DFT results

an O vacancy near the interface of amorphous HfO2 on amorphous Al2O3, 0.1 Å into the amorphous Al2O3 from interface 1; HSE06 (remark: one site in one model; shallow levels aren't counted; the defect moves or rebonds away from this site; a lower structure may be missing); stable charge with the Fermi level at the VBM of amorphous HfO2 2 e; stable charge with the Fermi level at the CBM of amorphous HfO2 -2 e
oxygen vacancy (V_O) close to the interface between amorphous HfO₂ and amorphous SiO₂, 2.7 Å into the amorphous HfO2 from interface 1; HISS (remark: one site in one model; shallow levels aren't counted; includes a wider rearrangement of the stack; a lower structure may be missing); stable charge with the Fermi level at the VBM of amorphous HfO2 2 e; stable charge with the Fermi level at the CBM of amorphous HfO2 0.00 e